Computed values

ilmenite-type zinc metasilicate, substitutional Ni impurity at the Zn site (Ni_Zn), 1 of 8 replaced | HSE06 (remark: doubtful: it includes the strain energy of another functional's geometry) | substitution energy E_sub -0.01 eV